First-principles data

With DFT-PBE, we obtain for TiSiO$_{4}$ (titanium orthosilicate) in Cmmm, No. 65 (ε$_{biax}$ = -2.25% in the (010) plane) an energy relative to the unstrained cell of 22.77 meV/atom and a mean in-plane stress, positive in tension of -18.22 GPa.

Calculations on Ca$_{2}$Cr$_{2}$O$_{5}$ in Pbam, No. 55 (ε$_{biax}$ = -2% in the (001) plane) with PET-OMat-S (machine-learned potential) (remark: not the ground state) yield an energy relative to the unstrained cell of 5.294 meV/atom and a mean in-plane stress, positive in tension of -3.647 GPa.

Calculations on Ti2VC3 in Immm (+1% biaxial strain in the (100) plane, other dimensions held) with GFN1-xTB (tight binding) yield an energy relative to the unstrained cell of 3.519 meV/atom and a mean in-plane stress, positive in tension of 5.753 GPa.

With DFT-r2SCAN, we obtain for SnSi5Ge6 in P3m1 (-3% biaxial strain in the (0001) plane) an energy relative to the unstrained cell of 24.70 meV/atom and a mean in-plane stress, positive in tension of -6.304 GPa.

With PET-OMAD-S (machine-learned potential), we obtain for Ge3SiO8 in Cmmm (+1.5% biaxial strain in the (001) plane, other dimensions held) an energy relative to the unstrained cell of 5.737 meV/atom and a mean in-plane stress, positive in tension of 6.499 GPa.

With MACE-MPA-0 (machine-learned potential), we obtain for GeSi3 in R3m (+2.4% biaxial strain in the (0001) plane) an energy relative to the unstrained cell of 13.04 meV/atom and a mean in-plane stress, positive in tension of 3.948 GPa.

With PET-OMat-S+D3(BJ) (machine-learned potential), we obtain for VCoSi in F-43m (+1% uniaxial strain along [001]) an energy relative to the unstrained cell of 0.910 meV/atom and a uniaxial stress, positive in tension of 2.368 GPa.

Calculations on Ruddlesden–Popper Sr$_{3}$Ti$_{2}$O$_{7}$ in I4/mmm, No. 139 (-2.4% [110] uniaxial strain) with rigid-ion Morse (force field) yield an energy relative to the unstrained cell of 5.300 meV/atom and a uniaxial stress, positive in tension of -5.487 GPa.

With DFT-r2SCAN, we obtain for Ge$_{6}$Sn$_{2}$Se$_{7}$Te in Pm, No. 6 ((001) in-plane biaxial strain of +3%, no out-of-plane cell relaxation) an energy relative to the unstrained cell of 6.424 meV/atom and a mean in-plane stress, positive in tension of 1.508 GPa.

Calculations on MoGeSi in Pnma, No. 62 ((001) in-plane biaxial strain of +2.4%, no out-of-plane cell relaxation) with PET-MAD-S 1.6 (machine-learned potential) yield an energy relative to the unstrained cell of 22.94 meV/atom and a mean in-plane stress, positive in tension of 9.658 GPa.

With SevenNet-l3i5 (machine-learned potential), we obtain for K$_{3}$CrF$_{7}$ in P4/mbm, No. 127 (+3% [100] uniaxial strain) an energy relative to the unstrained cell of -1.329 meV/atom and a uniaxial stress, positive in tension of 0.296 GPa.

With GFN1-xTB (tight binding), we obtain for In3Ga2AlN6 in P3m1 (+3% shear strain between [11-20] and [1-100]) an energy relative to the unstrained cell of 1.466 meV/atom and a shear stress of 1.127 GPa.

Calculations on W$_{3}$Mo$_{2}$ in C2/m, No. 12 (ε$_{biax}$ = -1.6% in the (001) plane) with EAM (force field) yield an energy relative to the unstrained cell of 13.63 meV/atom and a mean in-plane stress, positive in tension of -8.719 GPa.

With AM05, we obtain for Hg4ZnTe5 in I-4m2 (+1.5% biaxial strain in the (110) plane) an energy relative to the unstrained cell of 1.890 meV/atom and a mean in-plane stress, positive in tension of 0.606 GPa.

Calculations on K$_{2}$Si$_{4}$O$_{9}$ (potassium tetrasilicate) in P$\bar{1}$, No. 2 (-2.4% axial strain along [100] at fixed cross-section) with MACE-MPA-0 (machine-learned potential) yield an energy relative to the unstrained cell of 1.904 meV/atom and a uniaxial stress, positive in tension of -1.536 GPa.

With DFT-PBE, we obtain for InGaN$_{2}$ in P$\bar{4}$m2, No. 115 (shear strain of +5.4% between the [110] and [001] directions) an energy relative to the unstrained cell of 12.55 meV/atom and a shear stress of 5.351 GPa.